- CoNi6Sb in P4/mmm: DFT (PBEsol) density of states within about 0.4 eV of the Fermi level 1.182 states/eV per atom, spin polarisation near the Fermi level -55.58 %, largest spin moment on one atom 1.830 μB
- La2Pt3InSi4 in C222, Ge substituting for Si (site 3 of 3), 1 in 12: DFT (PBEsol) density of states within about 0.4 eV of the Fermi level 0.314 states/eV per atom
- YB4 in P4/mbm: mBEEF density of states within about 0.4 eV of the Fermi level 0.110 states/eV per atom
- Ti3Co2Pd2As4 in Pm, Ir at the Pd position (10-fold site), 1 of 6 replaced: DFT (PBEsol) density of states within about 0.4 eV of the Fermi level 0.688 states/eV per atom
- Ca2ScPd4Ge3 in P-4m2: HSEsol density of states within about 0.4 eV of the Fermi level 0.413 states/eV per atom, shear modulus (Hill average) 28.66 GPa, Young's modulus (Hill average) 78.40 GPa, elastic constant C11 133.4 GPa, elastic constant C12 56.47 GPa, elastic constant C13 99.75 GPa
- Rh2CuGe in Fm-3m, neutral Ge vacancy, 32-atom cell: hybrid DFT (HSE06) density of states within about 0.4 eV of the Fermi level 0.403 states/eV per atom
- ZrNiCuZn in F-43m, neutral Ni vacancy, 32-atom host supercell: hybrid DFT (HSE06) density of states within about 0.4 eV of the Fermi level 0.554 states/eV per atom
- ordered FeGa0.5Al0.5 in Fm-3m, neutral Fe on the Al site, 32-atom host supercell: SCAN+rVV10 (remark: doubtful: the cells may be in different spin or electronic states, so their differences needn't come from the stated change) density of states within about 0.4 eV of the Fermi level 0.958 states/eV per atom, spin polarisation near the Fermi level -47.91 %, net spin moment of the cell 30.41 μB, largest spin moment on one atom 2.573 μB
- Pd2NiIn3 in P4/mmm: hybrid DFT (HSE06) density of states within about 0.4 eV of the Fermi level 0.281 states/eV per atom
- TaNb3Mo4 in Pmmm, neutral Nb vacancy (site 1 of 2), 32-atom cell: DFT (PBEsol) density of states within about 0.4 eV of the Fermi level 0.790 states/eV per atom
- Ru4Co5 in I4/mmm: DFT (PBEsol) density of states within about 0.4 eV of the Fermi level 1.388 states/eV per atom, spin polarisation near the Fermi level -2.79 %, largest spin moment on one atom 0.379 μB
- Co3Si in P63/mmc, Pb at the Co position, 1 of 18 replaced: hybrid DFT (HSE06) density of states within about 0.4 eV of the Fermi level 0.438 states/eV per atom